H/Si(111) (initially one H atop each surface Si) with 7.8 × 10¹⁴ cm⁻² of the H replaced by Br, recoil ejection of Br from the surface, Br knocked outward at 0° to the surface normal, no atom higher, 1 Br-Si bond to the substrate, 1.15 nm² supercell at 0 K / DFT-r2SCAN / pre-recoil Br–Si bond distance between the kicked species and the surface 2.23 angstrom / net atomic charge from Bader analysis of the Br atom about to be kicked -0.64 e